Computed values

Bi8Ge7MoTe20 [Cm] was studied in r2SCAN+rVV10 (remark: the magnetic order is undecided), where its net moment equals 0.10 μB/atom.

Within r2SCAN+rVV10, Mg5Rh6Sb [Immm] is found to have a net moment of 0.00 μB/atom.

Ca3HfV12O32 [C2/m] was studied in HSE06 (remark: the magnetic order is undecided), where its net moment equals 0.12 μB/atom.

Zr5Si4 [Pnma] was studied in r²SCAN, where its net moment equals 0.00 μB/atom.

24R-silicon carbide [R3m] was studied in r2SCAN+rVV10, where its net moment equals 0.00 μB/atom.

Rb24La7NbSb16O48 [Cm] was studied in r²SCAN, where its net moment equals 0.00 μB/atom.

La2Rh6B [Fm-3m] was studied in r²SCAN, where its net moment equals 0.00 μB/atom.

Li2CdIn [F-43m] was studied in r²SCAN, where its net moment equals 0.00 μB/atom.